DFT results

| crystal | theory | remark | result |
|---|---|---|---|
| R-3m Sb(0001) on Fm-3m LaN(100) | r2SCAN+rVV10 | - | closest atomic contact across the interface 2.15 Å; interfacial dipole shift 1.62 eV |
| amorphous Ta0.8La0.2O1.97N0.22 on monolayer WSe2 | dielectric-dependent PBE0 | a learned potential made the glass; this method failed its lab check | calculated gate dielectric bandgap 4.893 eV |
| F4̄3m CdS(111)A/F4̄3m GaAs(111)B heterojunction, fit 3 | r2SCAN+rVV10 with HSE06 band edges | not checked against measurements | band offset VBM(CdS) − VBM(GaAs) -1.82 eV; band offset CBM(CdS) − CBM(GaAs) -1.01 eV |
| P41212 SiO2(001) on Fm-3m TiN(100) | r2SCAN+rVV10 | an idealized interface; this method failed its lab check | reciprocal of the frozen-ion interface capacitance per unit area 3.9 m²/F; interface contribution to EOT (frozen ions) 1.3 Å |
| Fm-3m PbS(110) on I-42d CuAlTe2(110) | r2SCAN+rVV10 with HSE06 band edges | - | band offset VBM(PbS) − VBM(CuAlTe₂) -0.10 eV |
| Rh2Si on Si(110), with segregated Cl | r2SCAN with HSE06 band edges | this method failed its lab check | n-type SBH 0.33 eV; p-type SBH 0.79 eV |
| I4̄2d ZnGeAs₂(110)/P4̄m2 Ga₂AsP(112) [zincblende (110)] heterojunction, fit 2 | HSE06 | not checked against measurements | band offset VBM(ZnGeAs₂) − VBM(Ga₂AsP) 0.28 eV; band offset CBM(ZnGeAs₂) − CBM(Ga₂AsP) -0.44 eV |
| I4₁/amd TiO₂(101)/P3̄m1 La₂O₃(0001) junction | r2SCAN+rVV10 | - | ideal work of separation 1.71 J m⁻²; closest atomic contact across the interface 1.82 Å; interfacial dipole shift 1.66 eV |
| I4/mmm BaO₂(001)/I4̄2m Cu₂CdSnS₄(001) heterojunction | r2SCAN+rVV10 with HSE06 band edges | - | band offset VBM(BaO₂) − VBM(Cu₂CdSnS₄) -0.95 eV; band offset CBM(BaO₂) − CBM(Cu₂CdSnS₄) 1.84 eV |
| PtSi/ZnO(101̄0) metal-semiconductor junction | r2SCAN with HSE06 band edges | this method failed its lab check | n-type SBH -0.07 eV; p-type SBH 2.57 eV |
| amorphous ZrO₂–crystalline Ta₃WC₄ interface, with 4.5 interfacial O atoms per nm² | r2SCAN with HSE06 band edges | a learned potential made the glass; doubtful | p-type SBH 2.811 eV |
| Mg-terminated aluminium diboride-structured MgB₂(0001)–Cr(110) interface | r2SCAN+rVV10 | - | vertical distance across the interface 2.48 Å |